We ran LAK on r²SCAN geometries on a Zn atom (bonded to 3 O; 2.40 Å from the defect) at an O vacancy holding two H (charge +2; as one H on metal and a hydroxyl; the missing O was bonded to 2 In and 1 Ga; nearest metals Ga at 1.7 Å, In at 2.0 Å, In at 2.3 Å, In at 3.6 Å and Zn at 4.6 Å) in InGaZnO4 (amorphous, low density, 4.75 g/cm³) (remark: such values missed their lab check; a learned potential made the glass) and found that its zinc-67 quadrupolar coupling C_Q is 54.3 MHz.
When a Zn atom (bonded to 4 O at 1.92 to 2.06 Å) in amorphous In-Ga-Zn oxide (In:Ga:Zn = 1:1:4) (defect-free, quenched sample 4) is calculated with LAK on r²SCAN geometries (remark: such values missed their lab check; a learned potential made the glass), the zinc-67 quadrupolar coupling C_Q is -19.6 MHz.
We ran LAK on r²SCAN geometries on a Zn atom (bonded to 4 O at 1.89 to 2.07 Å) in non-crystalline In–Ga–Zn oxide with [In]:[Ga]:[Zn] = 4:2:3 (quenched structure 3, no defects) (remark: such values missed their lab check; a learned potential made the glass) and found that its zinc-67 quadrupolar coupling C_Q is -21.9 MHz.
When a Zn atom (bonded to 4 O; 3.78 Å from the defect) at an O vacancy (charge +2; the missing O was bonded to 1 In and 3 Zn; nearest metals Zn at 1.8 Å, Zn at 2.4 Å, Zn at 2.5 Å, Zn at 2.9 Å and In at 3.2 Å) in non-crystalline In–Ga–Zn oxide with [In]:[Ga]:[Zn] = 5:1:6 is calculated with LAK on r²SCAN geometries (remark: such values missed their lab check; a learned potential made the glass), the zinc-67 quadrupolar coupling C_Q is 24.1 MHz.
When a Zn atom (bonded to 4 O; 2.82 Å from the defect) at interstitial H (charge +1; as a hydroxyl; nearest metals Zn at 2.4 Å, Zn at 2.5 Å, In at 2.6 Å, Ga at 2.6 Å and In at 2.7 Å) in amorphous In-Ga-Zn oxide (In:Ga:Zn = 1:3:2) is calculated with HSE06 on r²SCAN geometries (remark: such values missed their lab check; a learned potential made the glass), the zinc-67 quadrupolar coupling C_Q is 23.4 MHz.
When a Zn atom (bonded to 4 O; 3.18 Å from the defect) at interstitial H (charge -1; as a hydroxyl; nearest metals Zn at 2.4 Å, In at 2.5 Å, Zn at 2.6 Å, In at 2.6 Å and Zn at 2.8 Å) in amorphous In-Zn oxide (In:Zn = 1:3) is calculated with HSE06 on r²SCAN geometries (remark: such values missed their lab check; a learned potential made the glass; metals trap two of the electrons, and in HSE06 such forms are almost never as stable as charge +1; includes a lasting rearrangement of the glass), the zinc-67 quadrupolar coupling C_Q is 10.3 MHz.
We ran r²SCAN on a Zn atom (bonded to 4 O and 1 H; to 5 O without the defect; 1.87 Å from the defect) at an O vacancy holding two H (charge 0; as two H on metals; the missing O was bonded to 1 In and 3 Zn; nearest metals Zn at 1.9 Å, Zn at 2.1 Å, In at 2.1 Å, Zn at 2.8 Å and Zn at 3.3 Å) in non-crystalline In–Ga–Zn oxide with [In]:[Ga]:[Zn] = 3:1:1 (remark: such values missed their lab check; a learned potential made the glass) and found that its zinc-67 quadrupolar coupling C_Q is -21.5 MHz and its η (EFG) is 0.75.
We ran LAK on r²SCAN geometries on a Zn atom (bonded to 4 O; 2.66 Å from the defect) at interstitial H (charge -1; as a hydroxyl; nearest metals Zn at 2.2 Å, Ga at 2.3 Å, Zn at 2.5 Å, Zn at 2.6 Å and Zn at 2.7 Å) in amorphous Ga-Zn oxide (Ga:Zn = 1:5) (remark: such values missed their lab check; a learned potential made the glass; metals trap two of the electrons, and in HSE06 such forms are almost never as stable as charge +1; includes a lasting rearrangement of the glass) and found that its zinc-67 quadrupolar coupling C_Q is -23.2 MHz.
When a Zn atom (bonded to 5 O at 1.93 to 2.45 Å) in non-crystalline In–Ga–Zn oxide with [In]:[Ga]:[Zn] = 2:1:1 (quenched structure 4, no defects) is calculated with r²SCAN with semicore states (remark: such values missed their lab check; a learned potential made the glass), the zinc-67 quadrupolar coupling C_Q is -21.9 MHz.
When a Zn atom (bonded to 4 O; 3.02 Å from the defect) at an O vacancy holding one H (charge +1; as H on metal; the missing O was bonded to 2 In and 2 Zn; nearest metals Zn at 1.9 Å, In at 2.1 Å, In at 2.5 Å, Zn at 3.0 Å and Ga at 3.4 Å) in non-crystalline In–Ga–Zn oxide with [In]:[Ga]:[Zn] = 1:1:2 is calculated with LAK on r²SCAN geometries (remark: such values missed their lab check; a learned potential made the glass), the zinc-67 quadrupolar coupling C_Q is 33.0 MHz.
When a Zn atom (bonded to 3 O; to 4 O without the defect; 1.76 Å from the defect) at an O vacancy (charge 0; the missing O was bonded to 1 In, 2 Ga and 1 Zn; nearest metals Ga at 1.7 Å, Ga at 1.7 Å, Zn at 1.8 Å, In at 2.7 Å and Ga at 3.2 Å) in non-crystalline In–Ga–Zn oxide with [In]:[Ga]:[Zn] = 1:3:6 is calculated with HSE06 on r²SCAN geometries (remark: such values missed their lab check; a learned potential made the glass), the zinc-67 quadrupolar coupling C_Q is 23.1 MHz.